B1 Co1 N1 Sc1 [P4/nmm, No. 129], (100) surface plane, 4.9 Å film; vdW-DF3-opt2; work function 4.3 eV
Sc-Ru-Ni compound Sc2RuNi [Fm-3m, No. 225], (110) surface plane, 8.9 Å film; rev-vdW-DF2; work function 4.1 eV
Sr-Pt-Sn compound Sr2PtSn6 [P-3m1, No. 164], (0001) surface plane, 18.0 Å film; BEEF-vdW (remark: doubtful: the cells may differ in a second way, such as a distortion that only some of them made, so their differences needn't come from the stated change); work function 4.5 eV
Pd-Ag compound Pd2Ag7 [P-31m, No. 162], (10-10) surface plane, 17.0 Å film; r2SCAN+SOC; work function 4.2 eV
Nb1 S3 Se1 W1, neutral Se-on-S antisite defect (Se_S) (site 2 of 3) in a sheet, 36-atom cell; r2SCAN+SOC (remark: doubtful); work function 6.0 eV
Ta-Sn compound TaSn2 [P6222, No. 180], (11-20) surface plane, 3.6 Å film; HSE06; work function 4.3 eV
gold germanide Au3Ge2 [P-1, No. 2], (100) surface plane, 14.7 Å film; HSE06; work function 4.7 eV
Ti-Ru-Rh-Zn compound TiRuRhZn [F-43m, No. 216], (110) surface plane, 8.5 Å film; PBEsol; work function 4.6 eV
Fe-Co-Ni compound Fe2Co3Ni2 [R3m, No. 160], (11-20) surface plane, 6.2 Å film; optPBE-vdW; work function 4.5 eV
Ti-Ag-Cu-Al compound TiAg2Cu3Al4 [Cm, No. 8], (010) surface plane, 4.1 Å film; WC; work function 4.2 eV
gallium antimonide [R-3m, No. 166], (0001) surface plane, 14.2 Å film; PBEsol; work function 4.9 eV; vs measured: GaSb (cubic, F-43m): work function = 4.76 eV (300 K)
W-Pt-Cu compound WPt5Cu4 [P4/mmm, No. 123], (101) surface plane, 10.9 Å film; r2SCAN; work function 5.0 eV
zirconium iron silicide Zr2Fe3Si [P63/mmc, No. 194], (10-10) surface plane, 12.8 Å film; r2SCAN; work function 3.9 eV
ordered Ta2Ge0.5Si0.5, film, in (101) orientation,, about 8 Å thick, with Pb for the outermost Ge; r2SCAN; work function 4.1 eV
niobium tin sulfide NbSn2S6 [C2/m, No. 12], 2D form, 1 layer; LDA; work function 5.9 eV
Cl4 K1 O1 Os1, Ca substitutional on K (Ca_K) in a sheet, 1 in 4; HSE06 (remark: doubtful: this k-mesh is coarse for a metal); work function 7.3 eV